Compound & Space group & System & Theory & Remark & Result \\
\hline
ZrSiO4 & I41/amd & interstitial Cl, in the lowest form on its migration path & r²SCAN & a rival form or path lies close; not checked against measurements & algebraically smallest eigenvalue of Pij, the elastic dipole tensor, in the +1 charge state with EF at the valence-band edge (positive if the crystal expands) 6.7 eV; elastic dipole tensor, middle principal component, q = +1, EF at VBM, positive if the defect expands the lattice 18.8 eV; P_max(q = +1, EF = E_VBM), largest eigenvalue of the elastic dipole tensor (positive = expansion) 22.3 eV \\
am-InGaZnO4 & - & metal atom (of those within 4 Å) whose 1s level changes most at an O vacancy (charge +2) & HSE06 ΔSCF on r²SCAN geometries & not checked against measurements; a learned potential made the glass; without the cell's charged background, about 0.2 eV higher per unit of positive charge; some sites include a lasting rearrangement of the glass & mean In 3d core-level binding-energy shift over 24 In sites (relative to the In mean in the defect-free film) 0.46 eV; minimum In 3d core-level binding-energy shift over 24 In sites (relative to the In mean in the defect-free film) -0.15 eV; In 3d BE shift vs. the defect-free film's In mean (highest of 24 sites occupied by In) 0.90 eV \\
reaction AlH3(N(CH3)3)* → AlH3* + N(CH3)3* on Al-terminated Al3Ti(110) precovered with 3.6 N(CH3)2 per nm² & - & slab area 1.4 × 10⁻¹⁴ cm² per cell & r²SCAN+rVV10//rev-vdW-DF2 & the same calculation in rev-vdW-DF2 missed its lab check on clean surfaces' barriers; an adsorbed state may be short-lived; it may split as it lands; getting through the layer probably has a higher barrier; no saddle, as the path falls straight to the products; the top lies below the separated reactants or products & energy of the highest point on the proposed path relative to the adsorbed reactant -0.25 eV \\
S absorbed interstitially just under the (100) surface of Rh & - & 1.7 × 10¹⁴ S atoms/cm², most stable position in the 2.15–4.3 Å depth range & BEEF-vdW on rescaled rev-vdW-DF2 geometries & the same calculation in rev-vdW-DF2 missed its lab check on pure metals & sulfur absorption energy from H2S gas with release of H2 gas (positive = endothermic) 1.65 eV; energy referenced to sulfur adsorbed on the surface 4.22 eV \\
cubic Co (cobalt) & Fm-3m & step running along the [010] direction on the (100) facet, obtained from the unreconstructed stepped (401) surface with single-layer steps and 6.9 Å terraces & LDA on rescaled PBEsol geometries & the same calculation in r2SCAN+rVV10 missed its lab check & step energy per repeat unit along the edge 423 meV; E_step per unit length 123.5 meV/Å \\
the reaction SiH3Cl* → SiH2Cl* + H* on Si-terminated NbSi2(10-12) precovered with 7.8 CH3 per nm² & - & 1.53 nm² cell & rev-vdW-DF2 & not checked against measurements; the surface itself rearranges; the layer rearranges into a higher form than its reference, and a lower one may exist; may include a further rebuilding of the surface & reaction energy relative to isolated adsorbed species, without coadsorbate interactions -0.51 eV \\
hexagonal ZrB2 (zirconium diboride) & P6/mmm & interstitial lithium diffusion & PBEsol on r²SCAN geometries & not checked against measurements; may not be converged with the cell's size & dissolution energy of Li at the rate-limiting saddle point (reference: bulk lithium) 6.70 eV \\
Zn adatom on Mo(211) & - & - & transition-state theory on PBEsol with r²SCAN+rVV10's prefactor & the same calculation in r2SCAN+rVV10 missed its lab check on barriers; the prefactor is assumed, and may be tenfold off & kex per path, adatom ↔ surface atom (T = 25 °C) 1.6e-15 s⁻¹; kex per path, adatom ↔ surface atom (T = 100 °C) 4.7e-10 s⁻¹; kex per path, adatom ↔ surface atom (T = 250 °C) 0.00079 s⁻¹; kex per path, adatom ↔ surface atom (T = 400 °C) 2.2 s⁻¹ \\
clean Ag(111) & - & ordered monolayer of the phosphonic acid C11H25O4P (R-PO(OH)2 → RPO3H* + ½ H2, R = 11-hydroxyundecyl), grafting density 4.63 molecules/nm², 1 per simulation cell & rev-vdW-DF2 & this kind of calculation missed its lab check; such changes were mostly too negative & Φ_coated − Φ_uncoated -0.30 eV \\
oxidation of the Si-Si bond in the silicon cluster model SiF3-SiH2SiH3 by H2O2 in aqueous solution & - & microsolvated by 3 additional H2O, c(etchant) = 1 mol/L, oxidation in multiple steps & r²SCAN-D4/SMD//B3LYP-D4 & this method missed its lab check & free energy of the pre-reaction complex with respect to the isolated reactants at 25 °C 24.9 kJ/mol; free energy of the Si–O bond-forming transition state TS1 relative to the isolated reactants at 25 °C 25.2 kJ/mol; ΔG for forming the first intermediate, an adduct, from the separate reactants at 25 °C 19.2 kJ/mol; Gibbs free energy change from the separated reactants to the second intermediate, an adduct, at 25 °C 15.5 kJ/mol; ΔG of TS3 relative to separated reactants (Si–O formation, Si–Si and O–O scission, H transfer, 25 °C) 9.8 kJ/mol; G(product complex) − G(separated reactants) at 25 °C -514.0 kJ/mol \\
TiSi2 & Cmcm & free-standing 0.45 nm diameter [100] nanowire, 4 atoms per repeat, as TiSi3 & PBEsol on rescaled r²SCAN geometries & this method missed its lab check on elements' work functions; partly reconstructed from the ideal cut & work function 4.06 eV \\
reaction IrCl(CO)* → IrCl* + CO* on Si-terminated IrSi(011) (axes b < a < c) precovered with 2.5 Cl per nm² & - & slab area 1.57 × 10⁻¹⁴ cm² per cell & RPBE//rev-vdW-DF2 & an adsorbed state may be short-lived & activation energy from the adsorbed reactant 0.85 eV \\